Computed values

At the HSE06 level, triclinic MoSb3C8N8H20F24 (space group P1, triclinic) shows a calculated band gap E_g of 2.31 eV. According to r2SCANh, cubic SrTiO3 (space group Pm-3m) has a calculated band gap E_g of 3.11 eV. As measured, it has a band gap of 3.25 eV (perovskite, indirect). According to TASK, monoclinic LuO6TaTi (space group P21/c, monoclinic) has a calculated band gap E_g of 3.96 eV. At the HSE06 level, monoclinic MgSi (space group P21/m, monoclinic) shows a calculated band gap E_g of 0.00 eV. At the DD-RSH-CAM with spin-orbit coupling level, SrAl4O7 (space group C2/c) shows a calculated band gap E_g of 8.05 eV. When SrAl4O7 (C2/c) is measured, the optical gap is 5.11 eV (powder, doped with 15% Dy3+, combustion synthesis, UV absorption). At the r2SCAN+rVV10 level, tetragonal LiSc3Se4 (space group I4/mmm, tetragonal) shows a calculated band gap E_g of 0.00 eV. At the r²SCAN level, tetragonal Be8MnP16Si4Sn3 (space group I-4, tetragonal) shows a calculated band gap E_g of 0.00 eV. According to DD-RSH-CAM with spin-orbit coupling, cubic BrNa3O (space group Pm-3m, cubic) has a calculated band gap E_g of 5.49 eV.